Calculated properties

formula, system, theory, remark, change in the ferromagnetic slab's spin moment on coating [μB per molecule]
bare Co(0001), "ordered monolayer of the sulfonic acid C8H18O3S (R-SO3H → RSO3* + ½ H2, R = octyl), 4.76 molecules per nm², 1 per cell", optB88-vdW on rev-vdW-DF2 geometries, not checked against measurements; uncertain by about 0.2 μB, 0.1